- CaPo (Fm-3m): r²SCAN volume per atom 35.0 Å3/atom
- In2CdSe2S2(310) (F-43m, cubic): r2SCAN+rVV10 γ_surf 0.62 J/m^2
- ordered In0.5Ga1.5O3 (Cm, monoclinic): r²SCAN electronic dielectric constant 3.88, frequency of the lowest Γ-point optical mode 94 cm⁻¹, highest zone-centre phonon wavenumber with the longitudinal-optical (LO) correction 811 cm⁻¹, mean wavenumber of the polar vibrational modes 147 cm⁻¹
- Ba5OS4 (I4, tetragonal): r2SCAN's bands fitted to HSE06's (with spin-orbit coupling) HSE06+SOC band gap of the bands used 3.19 eV
- ScTe (P63/mmc, hexagonal): r²SCAN bulk resistivity at room temperature 81.9 μΩ·cm
- Nb6Sr14O29 (P1, triclinic): r2SCAN+rVV10 computed band-gap energy 3.80 eV
- Be2CaAs2 (P-3m1, trigonal): r²SCAN ΔH_f -0.76 eV atom⁻¹
- stannite GaZn2CuS4: r²SCAN r2SCAN electronic dielectric constant 6.29
- SnHgSr (P63mc, hexagonal): r2SCAN+rVV10 shear modulus G 28 GPa, Young's modulus E 70 GPa
- Gd2SnI2 (P-3m1): r2SCAN+rVV10 magnetization M 0.00 μB/atom
- SnCaBa (Pnma, orthorhombic): derived from AMSET without the carriers' screening of phonons (r2SCAN's bands fitted to HSE06's, with spin-orbit coupling), and from the phonons' Boltzmann equation (r2SCAN) n-type zT_max at 600 K with κ_lat extrapolated from 300 K 0.406
- ordered CuTe0.5Se1.5 (Cc, monoclinic): r2SCAN+rVV10 ΔH_f -0.07 eV atom⁻¹
- Ca2Pb3O8 (C2/m): r2SCAN, over all directions electron effective mass m* 0.38 m₀
- CdC2O4(11-1) (P21/c, monoclinic): r2SCAN+rVV10 γ_surf 0.45 J/m^2
- InYSe3 (R3m, rhombohedral): DD-RSH-CAM with spin-orbit coupling computed difference between the lowest direct and fundamental band gaps (E_dir − E_g) in DD-RSH-CAM 0.00 eV
- SnCdAg2Te2Se2 (P1, triclinic): r2SCAN+rVV10 volume per atom 30.3 Å3/atom
- GaRhY (Pnma, orthorhombic): r²SCAN computed band-gap energy 0.00 eV
- Sn2Ni2NbSc (R3m, rhombohedral): strained cells' levels (r2SCAN, without spin-orbit coupling) valence-band deformation potential 2.3 eV
- VY3O6 (R-3, rhombohedral): r2SCAN+U+rVV10 (remark: the magnetic order is undecided) maximum local moment m_max 1.59 μB, magnetisation μ_0M 0.00 T, FM stabilisation energy against the most favourable competing order 0.0 meV per magnetic atom
- InMgF5 (C2/c, monoclinic): r²SCAN mass per unit volume 4.26 g/cm³, decomposition energy (negative if stable) 20 meV atom⁻¹, E_coh per atom 4.43 eV atom⁻¹
- VCu3Ba2S6 (C2/c, monoclinic): r2SCAN+rVV10 volume per atom 21.4 Å3/atom
- CuPt-ordered In0.5Ga0.5P (R3m, rhombohedral): r²SCAN shear modulus G 43 GPa, Young's modulus E 108 GPa
- Pb3SrS4 (R-3m, rhombohedral): r²SCAN incompressibility 57 GPa
- Bi2Cd (I4122, tetragonal): r2SCAN+rVV10 incompressibility 32 GPa